Simulation summary

crystal; system; theory; remark; result
amorphous Si₃N₄ with surface densities of 4.3 NH₂ and 4.3 NH per nm²; "reaction [C2H2O2]H* + RuO4 → [C2H2O2]ORuO2(OH)* at a full inhibitor layer of acetic acid (bound by AcOH + NH2* → C2H3O2* + NH3; 4.3 per nm²), less one molecule per cell,, 1.16 nm² supercell"; r²SCAN+rVV10; "not checked against measurements; its edge-sharing tetrahedra may be unusually reactive; one patch of a glass that a learned potential made; the slab has a lower form"; "TS energy relative to separated reactants 0.69 eV; E_a from the adsorbed state 1.37 eV; E(adsorbed products) − E(separated reactants) -1.00 eV"
non-crystalline Al₂O₃ with 7.2 surface OH groups per square nanometer; "reaction [C4H12NSi]* + Mo(PhEt)2 → [C4H12NSi]Mo(PhEt)* + PhEt (Mo(PhEt)2 = bis(ethylbenzene)molybdenum) at a full inhibitor layer of bis(dimethylamino)dimethylsilane (bound by SiMe2(NMe2)2 + H* → SiC4H12N* + C2H7N; 1.8 per nm²), less one molecule per cell,, 1.11 nm² supercell"; r²SCAN+rVV10; "not checked against measurements; from a constrained structure, not a true saddle; one patch of a glass that a learned potential made; the slab has a lower form"; TS energy relative to separated reactants 1.78 eV
dried amorphous SiO2, with strained, exposed Si and 1.4 free OH per nm²; "reaction O-H* + Ru(tmm)(CO)3 → O-Ru(CO)3(tmm·H)* (Ru(tmm)(CO)3 = tricarbonyl(trimethylenemethane)ruthenium) at a full inhibitor layer of aniline (bound by aniline → C6H6N* + H*; 1.4 per nm²), 1.45 nm² cell"; rev-vdW-DF2//r²SCAN+rVV10; "not checked against measurements; a higher saddle may lie on the way; an unconfirmed saddle; one patch of a glass that a learned potential made; the slab has a lower form"; "TS energy relative to separated reactants 0.54 eV; E_a from the adsorbed state 1.15 eV; transition-state destabilization by the inhibitor (positive if raised), inhibited minus uninhibited surface at their respective best sites 0.26 eV"
TiN(111) with a full monolayer of O at the next-layer N lattice sites and 1/3 ML H bonded to O; "reaction O-[C5H13O2Si]* + HfCl4 → O-HfCl3* + [C5H13O2Si]Cl at a full inhibitor layer of trimethoxy(propyl)silane (bound by Si(nPr)(OMe)3 + H* → SiC5H13O2* + CH4O; 1.8 per nm²), 1.62 nm² supercell"; rev-vdW-DF2//r²SCAN+rVV10; "not checked against measurements; from a constrained structure, not a true saddle"; "TS energy relative to separated reactants 3.65 eV; E_a from the adsorbed state 4.14 eV"
non-crystalline HfO₂ with 6.7 surface OH groups per square nanometer; "reaction O-H* + Hf(OtBu)4 → O-Hf(OtBu)3* + tBuOH (Hf(OtBu)4 = tetrakis(tert-butoxo)hafnium) at a full inhibitor layer of ethanol (bound by EtOH + OH* → C2H5O* + H2O; 5.9 per nm²), 1.19 nm² supercell"; optB88-vdW//r²SCAN+rVV10; "not checked against measurements; a lower path may exist; from a constrained structure, not a true saddle; one patch of a glass that a learned potential made"; "TS energy relative to separated reactants 4.39 eV; transition-state destabilization by the inhibitor (positive if raised), inhibited minus uninhibited surface at their respective best sites 6.44 eV"
bare Ru(0001); "reaction [C4H9S]* + HfI4 → I* + [C4H9S]HfI3 at a full inhibitor layer of butanethiol (bound by BuSH → C4H9S* + ½ H2; 5.7 per nm²), less one molecule per cell,, 1.57 nm² cell"; r²SCAN+rVV10; "not checked against measurements; a lower path may exist; from a constrained structure, not a true saddle; the top may be a constrained point on the way into the layer"; TS energy relative to separated reactants 0.89 eV
clean W(110); "reaction [C3H8N]* + Hf(NMe2)4 → NMe2* + [C3H8N]Hf(NMe2)3* (Hf(NMe2)4 = tetrakis(dimethylamido)hafnium) at a full inhibitor layer of trimethylamine (bound by NMe3 → C3H8N* + ½ H2; 3.4 per nm²), 1.48 nm² supercell"; rev-vdW-DF2//r²SCAN+rVV10; "not checked against measurements; a structure isn't fully relaxed; from a constrained structure, not a true saddle"; "TS energy relative to separated reactants 2.08 eV; E_a from the adsorbed state 2.69 eV"
clean Mo(110); "reaction MoOCl4 → MoCl4* + O* at a full inhibitor layer of acetylacetone (enol) (bound by Hacac → C5H7O2* + ½ H2; 3.3 per nm²), 1.54 nm² supercell"; rev-vdW-DF2//r²SCAN+rVV10; "not checked against measurements; from a constrained structure, not a true saddle; the inhibitors move aside, over an unknown barrier"; "TS energy relative to separated reactants -0.29 eV; transition-state destabilization by the inhibitor (positive if raised), inhibited minus uninhibited surface at their respective best sites 5.37 eV"
bare Cu(111); "reaction C4H10N* + H2 → BuNH2 + H* at a full inhibitor layer of butylamine (bound by BuNH2 → C4H10N* + ½ H2; 6.1 per nm²), 1.48 nm² cell"; rev-vdW-DF2//r²SCAN+rVV10; "r2SCAN+rVV10 missed its lab check on layers' densities and losses; a higher saddle may lie on the way; an unconfirmed saddle; the saddle may be that of another motion"; "TS energy relative to separated reactants 0.73 eV; largest barrier from a minimum on the path itself 0.25 eV"